{"compound": "Au2Cu8Ge", "space_group": "C2/m, No. 12", "method": "DFT-PBEsol", "V/N [Å³/atom]": 13.4}